Simulation summary

r²SCAN+U shifted to the HSE06 gap predicts that monoclinic Ca₂SnVO₆ (P2₁/c) has a refractive index at 589 nm (at 47° from c) of 2.08, a refractive index at 589 nm (along b) of 2.13 and a refractive index at 589 nm (at 13° from a) of 2.16.
r²SCAN+rVV10 shifted to the HSE06 gap predicts that δ-RbPbI₃ has a refractive index at 589 nm (along a) of 2.32, a refractive index at 589 nm (along b) of 2.40 and a refractive index at 589 nm (along c) of 2.35.